Computed values

amorphous InGaZnO4 (cooled at 3 K/ps), Ga atom (bonded to 4 O; 3.76 Å from the defect) at an O vacancy (charge 0; the missing O was bonded to 2 In, 1 Ga and 1 Zn; nearest metals Zn at 1.5 Å, In at 1.9 Å, Ga at 2.1 Å, In at 3.0 Å and Ga at 3.6 Å) | DFT (r2SCAN) (remark: not checked against measurements; a learned potential made the glass; includes a lasting rearrangement of the glass; with the core hole its sign may differ) | initial-state Ga 1s binding-energy shift (relative to its element's mean in the defect-free film): -0.06 eV | initial-state Ga 1s binding-energy shift (relative to the same atom without the defect): -0.15 eV
amorphous indium gallium zinc oxide with an atomic ratio of In:Ga:Zn = 5:1:3, Ga atom (bonded to 4 O; 2.61 Å from the defect) at an O vacancy holding two H (charge 0; as two H on metals; the missing O was bonded to 3 In and 1 Ga; nearest metals Ga at 1.9 Å, In at 2.3 Å, In at 2.3 Å, In at 2.4 Å and In at 3.5 Å) | DFT (r2SCAN) (remark: not checked against measurements; a learned potential made the glass; with the core hole its sign may differ) | initial-state Ga 1s binding-energy shift (relative to its element's mean in the defect-free film): -0.23 eV | initial-state Ga 1s binding-energy shift (relative to the same atom without the defect): 0.05 eV